DFT results

r2SCAN on HSE06 geometries run on HfO2 in Pca21, La on Hf's site next to Y on Hf's site, charge -1, spin 1/2, about C1 symmetry, nucleus: O with 1 O at 2.12 Å, 3 Hf at 2.18 to 2.23 Å and 1 Y at 2.40 Å, 2.12 Å from the atom with the most spin (remark: this charge is never the stable one; the electron may be partly the host's own; in a test radical the isotropic part was over 25% off the all-electron value) finished: a_iso(¹⁷O) = -76.8 MHz, ¹⁷O dipolar hyperfine coupling T (A∥ = a_iso + 2T) = -56.6 MHz
r2SCAN+rVV10 run on rock-salt SrO with 4 Be for Sr in 16 formula units, one quasi-random cell, stress-free, space group P1, pseudocubic axes a ≤ b ≤ c (remark: not checked against measurements) finished: cell parameter a = 4.978 Å, unit-cell dimension b = 5.026 Å, lattice parameter c = 5.109 Å, V/Z = 31.69 Å^3, max(abs(α − 90°), abs(β − 90°), abs(γ − 90°)) = 6.7 °
HSE06 on r2SCAN geometries run on amorphous Ga-Zn oxide (Ga:Zn = 5:1), O atom (bonded to 2 Ga and 1 Zn; 3.75 Å from the defect) at an O vacancy (charge 0; the missing O was bonded to 3 Ga; nearest metals Ga at 1.5 Å, Ga at 1.8 Å, Ga at 2.4 Å, Zn at 3.2 Å and Ga at 3.5 Å) (remark: such values missed their lab check; a learned potential made the glass) finished: ¹⁷O quadrupole coupling C_Q (eQV_zz/h) = 6.55 MHz
DFT-r2SCAN run on alpha-Ge, B–vacancy pair (v_Ge–B_Ge), net spin 1 μB at charge -2 and 0 μB at charge -3 (remark: the pair isn't bound at some charges; less sure for a partly filled level; depends on the cell's size; one charge would lose its carrier to a band; such values missed their lab check) finished: Franck–Condon relaxation energy in charge state -2 after a vertical transition from charge state -3 = 0.04 eV, Huang-Rhys parameter for charge state -2, from the relaxed geometry of charge state -3 = 3.0, effective phonon frequency ħΩ for charge state -2 in the -2/-3 configuration coordinate diagram = 13 meV, Franck–Condon relaxation energy in charge state -3 after a vertical transition from charge state -2 = 0.04 eV, Huang-Rhys parameter for charge state -3, from the relaxed geometry of charge state -2 = 3.3, effective phonon frequency ħΩ for charge state -3 in the -2/-3 configuration coordinate diagram = 14 meV
rev-vdW-DF2 run on SiH3Cl* → SiH3* + Cl* on Si-terminated IrSi(011) (b < a < c) with 5.1 F nm⁻² preadsorbed, 1.57 nm² cell (remark: this method missed its lab check on clean surfaces' barriers; it may split as it lands) finished: activation energy from the adsorbed reactant = 1.66 eV
DD-PBE0 run on V_O in a-Ga-Zn-O (Ga:Zn = 1:5) (remark: a learned potential made the glass; not checked against measurements) finished: standard deviation over samples of the +2/0 transition level, between each charge's most stable site = 0.20 eV
transition-state theory on RPBE with r2SCAN+rVV10's prefactor run on isolated Au adatom on Ag(110) (remark: the same calculation in r2SCAN+rVV10 missed its lab check on barriers) finished: site-to-site jump frequency per path along the easiest direction at 25 °C = 9.3e+06 s⁻¹, site-to-site jump frequency per path along the easiest direction at 100 °C = 1e+08 s⁻¹, site-to-site jump frequency per path along the easiest direction at 250 °C = 1.6e+09 s⁻¹, site-to-site jump frequency per path along the easiest direction at 400 °C = 7.2e+09 s⁻¹
DD-RSH-CAM run on ordered Mg0.25Zn0.75Se in P-43m, K substitutional on Mg (K_Mg), an ordered alloy (remark: this method missed its lab check) finished: trap level Et − Ev (+1/−1) = 0.96 eV, trap depth Ec − Et (+1/−1) = 2.42 eV
r2SCAN with semicore states run on amorphous InGaO_x (In/Ga = 3/1), O atom (bonded to 2 In and 2 Ga at 1.89 to 2.32 Å), defect-free, quenched sample 6 (remark: such values missed their lab check; a learned potential made the glass; the sign means little, as η is near 1) finished: ¹⁷O quadrupole coupling C_Q (eQV_zz/h) = -2.23 MHz
transition-state theory on r2SCAN+rVV10 run on hydrogenated amorphous silicon (a-Si:H) containing 10% hydrogen (H12Si108 supercell), one Kr atom (remark: not checked against measurements; a learned potential made the glass; uncertain by an order of magnitude or more; a real film may be far more permeable; in some cells a lower path may be missing) finished: lg P at 25 °C (permeability P in mol/(m·s·Pa), dilute permeant, median over 5 cells) = -97.8, lg P at 200 °C (permeability P in mol/(m·s·Pa), dilute permeant, median over 5 cells) = -67.0, lg P at 400 °C (permeability P in mol/(m·s·Pa), dilute permeant, median over 5 cells) = -51.4
LAK on r2SCAN geometries run on amorphous GaZnO_x (Ga/Zn = 2/1), O atom (bonded to 3 Ga at 1.86 to 1.88 Å) (the highest in coupling of 3 such), defect-free, quenched sample 8 (remark: such values missed their lab check; a learned potential made the glass) finished: ¹⁷O quadrupole coupling C_Q (eQV_zz/h) = 5.48 MHz
DFT-HSE06 run on Se_S in free-standing puckered monolayer GeS (remark: such sites, shapes and spins missed their lab check) finished: N_↑ − N_↓ (q = +2) = 0.0 Bohr magnetons, nearest-neighbor distance of the Se atom (to Ge) in the +2 charge state = 2.41 Å, net Bader charge of Se in the +2 charge state = -0.61 e, N_↑ − N_↓ (q = +1) = 1 Bohr magnetons, nearest-neighbor distance of the Se atom (to Ge) in the +1 charge state = 2.52 Å, net Bader charge of Se in the +1 charge state = -0.71 e
DFT-HSE06 run on oxygen vacancy near the interface of germanium (001) with Al2O3, 6.0 Å into the amorphous Al2O3 from interface 2, the lower (001) face of Ge against Al2O3, at a site bonded to 3 Al (remark: one site in one model) finished: net magnetic moment (spin only) in charge state +2 = 0.00 Bohr magnetons, shortest Al–Al internuclear distance across the vacancy with defect charge q = +2 = 3.98 Å
LC-ωPBE-D3(BJ)/SMD//B3LYP-D4 run on Si–N bond cleavage by aqueous H2F3⁻ in the silicon nitride cluster model Si(OH)3-NHSi(OH)3, 3 further explicit waters, etchant at 1 mol/L, an alternative to the lowest path found, associative path (remark: this method missed its lab check; ωB97M-V's Si-N barriers are far below those from measured etch rates) finished: Gibbs energy of activation at 25 °C taken as the largest increase from the reactants or any preceding minimum = 46.5 kJ/mol
LAK on r2SCAN geometries run on amorphous In-Ga-Zn-O (In:Ga:Zn = 1:2:1), Zn atom (bonded to 4 O; 1.57 Å from the defect) at an O vacancy (charge 0; the missing O was bonded to 1 In and 2 Zn; nearest metals Zn at 1.6 Å, In at 1.6 Å, Zn at 1.9 Å, Ga at 3.4 Å and Ga at 3.6 Å) (remark: such values missed their lab check; a learned potential made the glass) finished: ⁶⁷Zn C_Q = 23.2 MHz
transition-state theory with Eckart tunneling on r2SCAN-D4//ωB97X-D3(BJ) run on protonolysis reaction VOCl3(g) + HCOOH(g) → VO(HCOO)Cl2(g) + HCl(g) (remark: the same calculation in ωB97M-V missed its lab check on rates) finished: common logarithm of the high-pressure limiting rate coefficient in cm³ molecule⁻¹ s⁻¹ at 100 °C = -17.5, common logarithm of the high-pressure limiting rate coefficient in cm³ molecule⁻¹ s⁻¹ at 200 °C = -16.8, common logarithm of the high-pressure limiting rate coefficient in cm³ molecule⁻¹ s⁻¹ at 300 °C = -16.4, common logarithm of the high-pressure limiting rate coefficient in cm³ molecule⁻¹ s⁻¹ at 400 °C = -16.1
DFT-PBEsol run on antipolar orthorhombic Pbca HfO2 with cation fractions of 6.25% yttrium and 6.25% niobium, clamped to the polar phase's (001) plane at 0% biaxial strain, in its own lowest orientation, one quasi-random Hf28Y2Nb2O64 cell (remark: not checked against measurements) finished: relative energy with respect to the ferroelectric Pca2_1 film = -13.7 meV per formula unit
DFT-HSE06 run on alpha-NbO2 in I41/a, interstitial Cl (remark: the guest may have taken a host atom's site; this charge state isn't settled) finished: closest chlorine–niobium distance, charge state +7 = 2.42 Å
HSE06 on r2SCAN geometries run on amorphous In-Ga-Zn-O (In:Ga:Zn = 3:2:1), O atom (bonded to 1 In, 1 Ga and 1 Zn; 3.38 Å from the defect) at an O vacancy (charge +2; the missing O was bonded to 1 In, 1 Ga and 1 Zn; nearest metals Ga at 2.1 Å, Zn at 2.1 Å, In at 2.2 Å, Ga at 3.1 Å and Ga at 3.3 Å) (remark: such values missed their lab check; a learned potential made the glass) finished: ¹⁷O quadrupole coupling C_Q (eQV_zz/h) = 5.10 MHz
LDA on r2SCAN geometries run on BeTe in F-43m, intrinsic-type stacking fault on the (111) plane finished: fault energy per unit area = 16.8 mJ/m²
RPBE on rescaled PBEsol geometries run on Ni in Fm-3m, [011] step on the (100) surface, unreconstructed, one layer high, from the vicinal (11 -1 1) surface with terraces 13.5 Å wide (remark: the same calculation in r2SCAN+rVV10 missed its lab check) finished: step energy per repeat unit along the edge = 161 meV, ledge energy per unit length = 64.0 meV/Å
RPBE//rev-vdW-DF2 run on the reaction Si2H6* → SiH3SiH2* + H* on Co/Si-terminated CoSi(100) precovered with 8.5 Cl per nm², 1.17 nm² cell (remark: the surface itself rearranges; it may split as it lands; the layer rearranges into a higher form than its reference, and a lower one may exist; the reactant is unbound in this method, so this means little) finished: activation energy from the adsorbed reactant = 2.20 eV
r2SCAN on r2SCAN+rVV10 geometries run on uncovered, distorted (100) face of TaN in its cubic phase, C atom (bonded to 3 H and Ga, and to Ta of the surface; one of 2 alike) of intact adsorbed GaMe3, coverage 0.65 per nm² (remark: the thin slab distorts; the surface is metastable, as it has a lower form) finished: ground-state partial charge on C from Bader analysis = -0.47 e, atoms-in-molecules (AIM) charge on C with the core vacancy present and its charge counted = -1.26 e, core-hole-induced increase in the adsorbate's Bader electron count (overestimates CT) = 0.40
HSE06 (relaxed in HSE06) run on interstitially incorporated N2 molecule in amorphous indium-zinc oxide (In:Zn molar ratio of 1:5), at a site beside a void where it rests at charge 0 as an N2 molecule, with N bonded to no metal, and N bonded to Zn at 2.23 Å, Fermi level at the conduction band minimum, against N2 gas (remark: a learned potential made the glass; not checked against measurements; without dispersion; one site in one model; includes a lasting rearrangement of the glass) finished: formation energy at charge 0 = 1.19 eV
ωB97M-V//ωB97X-D3(BJ) run on the gas-phase protolysis TiCpCl3 + HCl → TiCl4 + CpH (remark: this method missed its lab check on transition metals' reaction enthalpies) finished: reaction enthalpy ΔHr (298 K) = 34.5 kJ/mol, ΔrG(100 °C, 1 bar) = 30.2 kJ/mol, ΔrG(200 °C, 1 bar) = 29.1 kJ/mol, ΔrG(300 °C, 1 bar) = 28.2 kJ/mol, ΔrG(400 °C, 1 bar) = 27.4 kJ/mol
r2SCAN on HSE06 geometries run on 2H-AlN, Ir substitutional on Al (Ir_Al), charge +1, spin 1/2, about C1 symmetry, nucleus: N with 3 Al at 1.87 to 1.92 Å and 1 Ir at 1.97 Å, 1.97 Å from the atom with the most spin (remark: the sign means little, as η is near 1) finished: ¹⁴N nuclear quadrupole coupling constant = 1.71 MHz
LDA on PBEsol geometries run on RuAl in Pm-3m, randomly distributed substitutional Sb on Al sites, 6.1 per 100 lattice sites, or 12% of the Al sites finished: density of states at the Fermi level = 0.73 states/(eV atom)
DD-PBE0 on HSE06 geometries run on 4H-SiC, Ga substitutional on Si adjacent to a B substitutional on Si (Ga_Si–B_Si), 4H polytype, charge -1, spin 1/2, on the hexagonal site of Si and the hexagonal site of Si, about C1 symmetry, nucleus: C with 3 Si at 1.85 to 1.87 Å and 1 Ga at 1.98 Å, 3.29 Å from the atom with the most spin finished: A_iso(¹³C) = 5.36 MHz, ¹³C anisotropic hyperfine parameter b (A∥ = a + 2b) = 7.02 MHz, spin density integrated over the atom's Voronoi cell = 0.063 electrons
LAK on r2SCAN geometries run on amorphous InGaO_x (In/Ga = 1/2), O atom (bonded to 3 Ga; 3.30 Å from the defect) at an O vacancy holding one H (charge -1; as H on metal; the missing O was bonded to 3 In and 1 Ga; nearest metals Ga at 1.8 Å, In at 2.2 Å, In at 2.4 Å, In at 2.7 Å and Ga at 2.8 Å) (remark: such values missed their lab check; a learned potential made the glass; metals trap two of the electrons, and in HSE06 such forms are almost never as stable as charge +1; includes a lasting rearrangement of the glass) finished: ¹⁷O quadrupole coupling C_Q (eQV_zz/h) = 3.70 MHz
DFT-PBEsol run on Mo in Im-3m, ordered alloy with Cr on 1 of 16 Mo sites, neutral Mo15Cr cell of symmetry Pm-3m, in tension along [100], other stresses relaxed finished: Cauchy stress at 12.5% tensile strain = 28.7 GPa, Cauchy stress at 13.8% tensile strain = 27.8 GPa, Cauchy stress at 15% tensile strain = 26.4 GPa
DFT-HSE06 run on wurtzite GaN in P63mc, Ca on Ga's site next to interstitial Li, charge +1, spin 1/2, about Cs symmetry, nucleus: Ca with 5 N at 2.17 to 2.88 Å and 1 Li at 2.47 Å, part of the defect, 2.17 Å from the atom with the most spin finished: calcium-43 NQCC = 1.15 MHz, η = 0.58, spin density integrated over the atom's Voronoi cell = 0.045 electrons, site-projected net spin of s character (PAW sphere) = 0.006 electrons, p-projected spin magnetization within the atom's PAW sphere = 0.015 electrons, d-orbital spin population in the atom's PAW sphere = 0.030 electrons
r2SCAN+rVV10 run on 1T-HfS2 in P-3m1, vanadium (V, which isn't a vacancy) on Hf's site finished: unpaired-electron count n_unp at a net charge of +1 = 0.0, unpaired-electron count n_unp at a net charge of 0 = 1, unpaired-electron count n_unp at a net charge of -1 = 2, on-site magnetic moment of V in the 0 charge state, integrated over the PAW sphere = 1.09 Bohr magnetons, on-site magnetic moment of V in the -1 charge state, integrated over the PAW sphere = 1.78 Bohr magnetons